First-principles data

Formula & Space group & Method & Remark & Result \\
\hline
HfGe3Zr4N2 & Fmmm & r2SCAN+SOC & - & ΔEf -0.4 eV per atom \\
Bi4As2SeS3 & Cm & GGA-PBEsol & - & polycrystalline transverse sound velocity 1.692 km/s; Debye temperature from elastic wave velocities 190.8 K \\
CoCu2SiSe4 & I-42m & GGA-PBEsol & not the ground state & lowest zone-centre optic mode frequency (negative when imaginary) 67.33 cm⁻¹ \\
Ba3SiSeS3O & R3m & GGA-PBEsol & doubtful: two programs disagree under PBEsol & mh* (harmonic average over directions) 1.085 m_0 \\